Q: What does r2SCAN with a full core hole give for an O atom (neighbours Ga at 1.90 Å (which has 5 O), Ga at 1.91 Å (5 O), In at 2.16 Å (6 O), In at 2.26 Å (6 O)) in amorphous InGaZnO4 (defect-free, quenched sample 8, 1 eV broadening, energy scale calibrated to ZnO's measured peak) (remark: such values missed their lab check; a learned potential made the glass)?
A: The oxygen K-edge XAS onset (0.25 Mb cross-section threshold) is 532.44 eV, the centre of gravity of the oxygen K-edge X-ray absorption spectrum over 528–548 eV is 539.15 eV, the 1st peak energy in O K-XANES (of 2 peaks) is 534.3 eV and the hν at the 2nd of 2 O K-edge absorption maxima is 540.7 eV.

Q: What does r²SCAN give for a substitutional S impurity at the As site in cubic boron arsenide (F4̄3m, No. 216) (charge state +1)?
A: The off-centre shift of sulfur relative to the lattice site is 0.00 Å.

Task: estimate the ωB97M-V//ωB97X-D3(BJ) result for removal of one neutral NH₃ fragment from the free TiCl₄(NH₃)⁻ ion to leave TiCl₄⁻ (remark: not checked against measurements; far from the other functionals).
Answer: dissociation energy D_0 0.44 eV

Task: estimate the GGA-PBEsol result for the Zr vacancy on Al-terminated L12 Al3Zr(110) (ideal surface with the energetically preferred termination) (remark: not checked against measurements).
Answer: effective formation energy, measured from the perfectly stoichiometric bulk crystal at 300 °C 1.46 eV